Compound	Space group	Method	Result
Li2LaIn	Fm-3m	PW91+U	density of states within about 0.2 eV of the Fermi level 0.288 states/eV per atom; mean Fermi velocity 3.745 10⁵ m/s
TaSi2CGe2	P3m1, No. 156	GGA-PBEsol	density of states within about 0.2 eV of the Fermi level 0.339 states/eV per atom